Calculations on Zn_Si defect near the interface between amorphous SiO2 and the amorphous InGaZnO4 beneath it (5.3 Å into the amorphous SiO2 from interface 1, at a site bonded to 4 O) with hybrid DFT (HSE06) (remark: one site in one model) yield a total spin magnetization in charge state -2 of 0.00 μB, a minimum bond length at the Zn atom (Zn–O bond), charge state -2 of 1.881 Å and a net atomic charge on the Zn atom from IAO population analysis, charge state -2 of 1.54 e.